Within DFT-HSE06, cubic perovskite rubidium magnesium chloride (+1% biaxial strain in the (110) plane) is found to have a computed electronic band gap of 5.56 eV.